atomistic model 4 of SiO$_{2}$ on the (001) surface of silicon, model's 2 Si atoms bonded to three O and one H in the amorphous SiO2 in a stack | PBEsol on HSE06 geometries (remark: atoms' shifts narrowly missed their lab check; one small model of the interface; the frozen core made Si's shifts 12% too large in test molecules; includes this model's interface dipole) | average initial-state Si 2p core-level binding energy shift with respect to the mean line position within the silicon: 0.79 eV | lowest initial-state shift ΔE$_{B}$ of the Si 2p level relative to its mean in the interior of the silicon: 0.75 eV | maximum initial-state Si 2p core-level shift relative to the mean line inside the Si: 0.84 eV
HfO$_{2}$/SiO$_{2}$/Si(110), model's 20 Si atoms bonded to three Si and one O in the Si in a stack | PBEsol on HSE06 geometries (remark: atoms' shifts narrowly missed their lab check; one small model of the interface; the frozen core made Si's shifts 12% too large in test molecules) | average initial-state Si 2p core-level binding energy shift with respect to the mean line position within the silicon: 0.36 eV | lowest initial-state shift ΔE$_{B}$ of the Si 2p level relative to its mean in the interior of the silicon: -0.10 eV | maximum initial-state Si 2p core-level shift relative to the mean line inside the Si: 0.90 eV
SiO$_{2}$ on 4H-SiC(0001) and (000-1) (model 4), model's 11 Si atoms bonded to three C and one O in the 4H-SiC in a stack | PBEsol on HSE06 geometries (remark: atoms' shifts narrowly missed their lab check; one small model of the interface; the frozen core made Si's shifts 12% too large in test molecules) | mean initial-state Si 2p binding-energy shift (relative to the mean line inside the 4H-SiC): 0.27 eV | lowest initial-state Si 2p binding-energy shift (relative to the mean line inside the 4H-SiC): 0.15 eV | highest initial-state Si 2p binding-energy shift (relative to the mean line inside the 4H-SiC): 0.42 eV